Triisobutylaluminium adsorbed on a full inhibitor layer of (dimethylamino)trimethylsilane (bound by SiMe3(NMe2) + H* → SiC3H9* + C2H7N; 2.8 per nm²), less one molecule per cell, on non-crystalline SiO2 with 4.1 surface OH groups per square nanometer (1.45 nm² supercell) was studied in transition-state theory on optB88-vdW//r²SCAN+rVV10 (remark: not checked against measurements; one patch of a glass that a learned potential made; the slab has a lower form; with estimated vibrations), where its activation energy for molecular desorption from the Arrhenius equation at 250 °C equals 1.30 eV, its log10 of the rate coefficient for molecular desorption in s⁻¹ at 150 °C equals 5.4, its log10 of the rate coefficient for molecular desorption in s⁻¹ at 250 °C equals 8.3 and its log10 of the rate coefficient for molecular desorption in s⁻¹ at 350 °C equals 10.3.
Within r²SCAN+rVV10, H2 adsorbed on amorphous HfO2 with 6.7 OH per nm², carrying the product of Mo(cht)(CO)3 → Mo(cht)(CO)2* + CO (1.19 nm² cell) (remark: one patch of a glass that a learned potential made; the precursor's own reaction is doubtful; the reference surface relaxed to a lower form) is found to have a minimum distance between hydrogen atoms of the molecule and surface hydrogen atoms of 2.24 Å and a net Bader charge on the adsorbed molecule of 0.00 e.